Calculated properties

Ru₂IrGa₄ (I4/mmm, no. 139)
functional: r2SCAN
atomic volume: 15.0 Å³ per atom

BiFeSc₂O₆ (R3, no. 146)
functional: r2SCAN+U
atomic volume: 12.3 Å³ per atom